Simulation summary

zinc-blende MnTe / r2SCAN+rVV10 / formation energy from the elements -0.54 eV/atom; vs experiment: MnTe (P63/mmc): formation enthalpy = -0.577 eV/atom (298 K, calorimetry)